Ni8Ge8Te7SeO48 (space group P312) / r2SCAN+U / bulk modulus 160 GPa
barium boride Ba7B30 (space group P4/mmm) / r2SCAN+rVV10 / bulk modulus 77 GPa